Simulation summary

Calculations on substitutional sulfur complexed with substitutional carbon in α-germanium (at the measured lattice, charge +1, spin 1/2, about C3v symmetry, nucleus: Ge with 4 Ge at 2.44 to 2.46 Å, 3.52 Å from the atom with the most spin, mean of 3 alike) with DFT-HSE06 (remark: the isotropic part lacks core polarization) yield an isotropic component of the germanium-73 hyperfine tensor of -13.7 MHz and an anisotropic ⁷³Ge hyperfine coupling constant b (A∥ = a + 2b) of -2.37 MHz. Calculations on W on Ge's site in rutile GeO2 (space group P42/mnm) (charge +1, spin 1/2, about D2h symmetry, nucleus: Ge with 6 O at 1.87 to 1.94 Å, 3.47 Å from the atom with the most spin, mean of 4 alike) with DD-PBE0 on HSE06 geometries (remark: the isotropic part lacks core polarization) yield an isotropic component of the germanium-73 hyperfine tensor of -11.4 MHz and an anisotropic ⁷³Ge hyperfine coupling constant b (A∥ = a + 2b) of -0.42 MHz.